First-principles data

Formula; Symmetry; Method; Remark; Highest zone-center phonon [cm-1]
CsMn4Cl9; I4_1/a, no. 88; r²SCAN+U+rVV10; without LO-TO splitting; 274
CaVF5; C2/c; r²SCAN+U; without LO-TO splitting; 604
Li2ZnGeS4; Pc, no. 7; r2SCAN meta-GGA; without LO-TO splitting; 409
K2NbCl6 (potassium hexachloroniobate(IV)); P4/mnc, no. 128; PBEsol+U; "has imaginary modes; without LO-TO splitting"; 325
PdSnF6; P-31c, no. 163; r2SCAN meta-GGA; without LO-TO splitting; 618
Sb2TeS2; R-3m, no. 166; r²SCAN+rVV10; "has imaginary modes; without LO-TO splitting"; 262
PrBS3; Pna2_1, no. 33; r2SCAN meta-GGA; without LO-TO splitting; 878
Pb5(PO4)3I; P6_3/m, no. 176; r2SCAN meta-GGA; "has imaginary modes; without LO-TO splitting"; 1095